formula & space group & theory & density of states within about 0.2 eV of the Fermi energy [states/eV per atom] \\
\hline
cobalt silver telluride (CoAgTe4) & P2/m & rev-vdW-DF2 & 0.572 \\